First-principles data

With r2SCAN+rVV10, we obtain for CNb2S2 (space group P-3m1) a strain ε of the layer when freed from the bulk of 0.0 %, a basal spacing of the crystal of 8.64 angstrom and a shortest interatomic distance between layers of 3.56 angstrom. Calculations on AlCa2Pt (space group R3m) with r2SCAN+rVV10 yield a strain ε of the layer when freed from the bulk of 1.5 %, a basal spacing of the crystal of 7.30 angstrom and a shortest interatomic distance between layers of 4.23 angstrom.